DFT results

B2 OsSi by r²SCAN (remark: doubtful: it includes the strain energy of another functional's geometry) -> total-energy difference E − E_P213 28.74 meV atom⁻¹
ZrWAlC (P-3m1, trigonal), P3m1 atomic arrangement with 17% mixed pairs by r²SCAN -> D_calc 8.685 g/cm3, ⟨d_NN⟩ 2.340 Å, lattice parameter a 3.154 Å, c-axis length 27.88 Å
Sn2Ge2TeO (P4mm, tetragonal) by MACE-MPA-0 (machine-learned potential) -> ΔH_f -0.11 eV/atom
WMoMnB2 (Cmmm) by SevenNet-l3i5 (machine-learned potential) -> polycrystalline shear modulus in the Voigt-Reuss-Hill approximation 116.5 GPa, E_VRH 309.8 GPa
TiSnS4, 2D sheet by PBE (remark: doubtful: the gap is so narrow that the bands may be crossed or inverted) -> calculated electronic band gap 0.06 eV
ZnSiN2 (R-3m), +3.6% shear strain between [0001] and [11-20] by GLLB-SC -> calculated smallest direct gap 3.963 eV
NaLuCo6O8 (R-3) by PBE+U -> lattice parameter a 8.002 Å, c-axis length 9.743 Å
CsPbCl3 (I4/mcm, tetragonal) by PBE -> D_calc 4.037 g/cm3, ⟨d_NN⟩ 3.036 Å, lattice parameter a 7.962 Å, c-axis length 11.59 Å, mean Cl-site bond distance (CN = 2) 2.893 Å [expt.: CsPbCl3 (cubic perovskite, Pm-3m): density = 4.168 g/cm³ (323 K, X-ray)]